Calculations on a Mn-for-Zn substitution in MgZnO₂ [Pmc2₁, orthorhombic] (ordered alloy, elemental reference states for all atomic chemical potentials) with r2SCAN with HSE06 band edges (remark: not checked against measurements) yield a defect formation energy with EF halfway between the VBM and CBM of -0.51 eV and a favoured charge state with the Fermi energy at the middle of the band gap of 0.00 e.